Computed values

1. potassium oxide KO8 (I4mm, No. 107): LDA volume 13.7 Å³ per atom
2. silver lead chloride AgPbCl3 (Pm, No. 6): GGA-PBEsol highest zone-centre vibration of the computed cell 233.1 cm⁻¹
3. hafnium tantalum zirconium nitride Hf2TaZr3N6 (R32, No. 155): GGA-PBEsol density of states within about 0.4 eV of the Fermi level 0.295 states/eV per atom, shear modulus (Hill average) 164.5 GPa, Young's modulus (Hill average) 413.7 GPa, elastic constant C11 539.4 GPa, elastic constant C12 156.9 GPa, elastic constant C13 151.0 GPa
4. intermetallic Ti2TaMo3 (P3m1, No. 156): optB88-vdW computed band gap 0.00 eV
5. Ag2TlBSe4 (I-4, No. 82): HSE volume 24.1 Å³ per atom
6. In2AlP2As (I-4m2, No. 119), ε_biax = +0.8% in the (001) plane: M06-SX computed band gap 1.80 eV
7. PbGeTe3 (P-31m): HSE (remark: doubtful: it includes the strain energy of another functional's geometry) formation energy -0.15 eV per atom
8. scandium aluminum fluoride ScAlF6 (Fm-3m, No. 225), lattice parameters set to YAlF6 values: r²SCAN+D3(BJ) computed band gap 6.49 eV